Simulation summary

Q: What does PBEsol give for tetragonal Ag2CoSn intermetallic in P4/nmm (+3.6% shear strain between [001] and [110])?
A: The density of states within about 0.2 eV of the Fermi energy is 0.472 states/eV per atom, the strain energy is 2.109 meV per atom and the σ_shear is 1.286 GPa.

Task: estimate the r2SCAN result for monoclinic LaPb2TaO6 (lanthanum lead tantalum oxide) in C2/m (+2.4% biaxial strain in the (001) plane).
Answer: computed direct gap Eg,dir 2.333 eV